First-principles data

amorphous multicomponent oxide with In, Ga and Zn cations in a mole ratio of 10:1:1, In atom (bonded to 5 O; 3.81 Å from the defect) at an O vacancy holding one H (charge +1; as H on metal; the missing O was bonded to 3 In; nearest metals In at 2.1 Å, In at 2.2 Å, In at 2.3 Å, In at 3.5 Å and In at 3.8 Å) by HSE06 on r2SCAN geometries (remark: such values missed their lab check, which had only other elements; a learned potential made the glass) => C_Q(¹¹⁵In) 221 MHz
(010) 180° domain wall in orthorhombic Pca21 Hf₀.₅Zr₀.₅O₂, with the tetragonal pattern kept and the polar layers shifted by half a cell, cations ordered in planes that alternate along c, at -1% biaxial strain across the polar axis by r2SCAN+rVV10 (remark: not checked against measurements) => calculated bandgap (of a single domain, on the supercell's k-mesh) 4.53 eV, calculated bandgap (with the walls, on the supercell's k-mesh) 4.47 eV, valence band maximum relative to that of a single domain 0.06 eV, conduction band edge relative to a single domain's 0.01 eV
gas-phase reaction Ni(MeCp)2 → Ni(MeCp) + MeCp by a collision-limit estimate on CCSD(T)//PBE0-D3(BJ) (remark: not checked against measurements) => log10 of the upper limit to the high-pressure-limit rate constant (s⁻¹) at 200 °C -21.4, log10 of the upper limit to the high-pressure-limit rate constant (s⁻¹) at 300 °C -14.2, log10 of the upper limit to the high-pressure-limit rate constant (s⁻¹) at 400 °C -9.1
homonuclear pair of neutral tungsten atoms in isolation, lowest-energy state found, classical scattering from the repulsive branch, as a function of c.m. collision energy by scalar-relativistic ωB97M-V (remark: not checked against measurements) => momentum-transfer cross section at 100 eV 4.92 Å², momentum-transfer cross section at 300 eV 3.43 Å², momentum-transfer cross section at 1000 eV 2.11 Å², momentum-transfer cross section at 3000 eV 1.26 Å²
self-trapped holes (a peroxide at charge +2) in amorphous In-Ga-Zn oxide (In:Ga:Zn = 5:1:3), on atoms within a few Å of an O site at the top of the valence band, originally bonded to Zn at 1.89 Å, In at 2.07 Å, In at 2.24 Å, In at 2.24 Å, Fermi level at the conduction band minimum, against the perfect film by DD-PBE0 (remark: a learned potential made the glass; not checked against measurements, and a related check on crystals missed; a single hole may be bound too weakly; one site in one model) => defect formation energy E^f[X^q] for q = +1 1.87 eV
one N atom replacing one O atom in amorphous In-Ga oxide (In:Ga atomic ratio 2:1), O site originally coordinated by two Ga at 1.87 and 1.89 Å and two In at 2.41 and 2.47 Å by HSE06 (remark: a learned potential made the glass; not checked against measurements, and a related check on crystals missed; a single hole may be bound too weakly; one site in one model; a lower form of another sort isn't counted) => effective Hubbard correlation energy U of the defect -0.48 eV
amorphous SiO₂ with 4.1 OH/nm², reaction [C4H9O3P]H* + MoOCl4 → [C4H9O3P]MoOCl3* + HCl at a full inhibitor layer of butylphosphonic acid (bound by BuPO3H2 + OH* → PC4H10O3* + H2O; 3.4 per nm²), 1.45 nm² supercell by optB88-vdW//r2SCAN+rVV10 (remark: not checked against measurements; a chelated product may be lower; one patch of a glass that a learned potential made; the slab has a lower form) => ΔE_rxn (separated reactants → separated products) -0.25 eV
short-circuited SrRuO₃/PbTiO₃/SrRuO₃ (001) capacitor with a tetragonal P4mm film and RuO₂-terminated electrodes, 17 cation planes thick, ending in PbO, cubic perovskite SrRuO3 strained to fit the film, abrupt single-domain model, with Sr in place of all the outermost cations at its top interface by PBEsol on r2SCAN+rVV10 geometries (remark: not checked against measurements; carriers spilled into the film in r2SCAN+rVV10, so barriers and fields reflect a pinned band edge, not the interface; sensitive to spin; a band edge is near the Fermi level in r2SCAN+rVV10, so carriers may spill into the film; such voltages were far off in lab checks, mostly with the wrong sign) => built-in bias Vbi (TE minus BE electron barrier, D = 0) 0.05 V